PBE+D3(BJ) predicts that ordered InTe0.25Se0.375S0.375 in P3m1, #156 has a unit-cell edge length a of 4.050 Å and a length of lattice vector c of 33.00 Å. PBE0 predicts that a Vac_Sb[0] center (next to 3 Al and 1 In) in InAl2Sb2As in P3m1, #156 (supercell of 24 atoms) (remark: doubtful) has a net spin magnetic moment per cell of 0.500 Bohr magnetons and a largest local magnetic moment (spin contribution) of 0.035 Bohr magnetons. MACE-MPA-0+D3(BJ) (machine-learned potential) predicts that HfZrSe4 in I-4m2 has an enthalpy of formation of -1.19 eV/atom. PET-OMAD-S+D3(BJ) (machine-learned potential) predicts that the (111) surface of Na2PtH6 in Fm-3m (12.5 Å film) has a surface energy per unit area of 0.44 J/m². HSE06@PBE gives Cd2HgSTe2(010) in Imm2, #44 (4.5-Å-thick slab) an ionization potential of 5.76 eV. PBEsol predicts that the (010) surface of Sr2ZnWO6 in P21/c (11.2 Å film) has an ionization potential of 6.08 eV. r2SCAN+rVV10 gives the (100) surface of TaWMo in I4mm (4.8 Å film) a DOS within ~0.2 eV of E_F of 1.094 states/eV per atom. PBE0@PBE predicts that the (11-20) surface of InAl2P3 in P3m1 (8.0 Å film) has an electron affinity of 3.56 eV. PBE predicts that a neutral S vacancy in wurtzite CdS in P63mc (under -1.6% of biaxial strain in the (0001) plane, 36-atom cell) has a mean outward relaxation of the nearest neighbours around the defect of -0.231 Å and a maximum change in position of a host atom of 0.621 Å. r2SCAN+rVV10 predicts that titanium monosulfide(11-20) in P-6m2, #187 (6.5-Å-thick slab) has an electron affinity of 3.75 eV. AM05 predicts that a neutral Ag-on-Cs antisite in Cs2ScAgCl6 in Fm-3m (30-atom cell, from the pure elements) (remark: doubtful: it includes the strain energy of another functional's geometry) has an E_f of 4.58 eV. PBE+D3(BJ) predicts that an atomically thin sheet of HfSSe in P3m1, #156 (layer count 4) (remark: doubtful) has an electron affinity of 5.15 eV.